Simulation summary

AlSb (F-43m) with Zn replacing 1.56% of the Al atoms (2.7×10²⁰ cm⁻³), ordered neutral dopants, r2SCAN+rVV10 lattice parameters of the pristine host, spin-orbit coupling neglected by TASK on r²SCAN geometries (remark: the same calculation in HSE06 missed its lab check) → calculated E_g(doped) − E_g(undoped), taken between host-like band edges -0.039 eV
Si3Ge:Te (P-4m2, [Te] = 1.9×10²⁰ cm⁻³, 0.521% of Si sites), ordered (non-random) alloy, ordered array of neutral dopants, site adjacent to 2 Si and 2 Ge atoms, undoped-host r2SCAN cell, site point group C2v, SOC off by TASK on r²SCAN geometries (remark: the same calculation in HSE06 missed its lab check; another form is close in energy, and other methods may prefer it; its carriers are neither clearly free nor bound) → calculated E_g(doped) − E_g(undoped), taken between host-like band edges -0.030 eV
β-Ga2O3 (C2/m) with V on 8.33% of the Ga sites (3.2×10²¹ cm⁻³), periodic array of neutral dopants, site beside 6 O, at the undoped r2SCAN lattice, no spin-orbit coupling by LAK on r²SCAN geometries (remark: not checked against measurements; other states lie between the host-like edges) → calculated E_g(doped) − E_g(undoped), taken between host-like band edges 0.250 eV
hexagonal SiC (4H, P6₃mc) containing 7.6×10²⁰ Ti atoms/cm³ in place of 1.56% of the Si atoms, charge-neutral periodic doping, quasicubic site bonded to 4 carbon atoms, cell fixed to the undoped r2SCAN lattice, dopant site symmetry 3m, no spin-orbit interaction by r²SCAN (remark: the same calculation in HSE06 missed its lab check; another form is close in energy, and other methods may prefer it) → calculated E_g(doped) − E_g(undoped), taken between host-like band edges -0.004 eV
MgZnO2 (Pmc21) with Mo on 6.25% of the Zn sites (1.3×10²¹ cm⁻³), ordered alloy, periodic array of neutral dopants, at the undoped r2SCAN lattice, site symmetry 1, no spin-orbit coupling by r²SCAN (remark: the same calculation in HSE06 missed its lab check; another form is close in energy, and other methods may prefer it; dopant states pin the Fermi level, so the carrier count is an estimate) → calculated E_g(doped) − E_g(undoped), taken between host-like band edges -0.108 eV
GaAlAs2 (P-4m2) with Zn on 3.12% of the Ga sites (3.4×10²⁰ cm⁻³), ordered alloy, periodic array of neutral dopants, at the undoped r2SCAN lattice, no spin-orbit coupling by TASK on r²SCAN geometries (remark: the same calculation in HSE06 missed its lab check) → calculated E_g(doped) − E_g(undoped), taken between host-like band edges -0.018 eV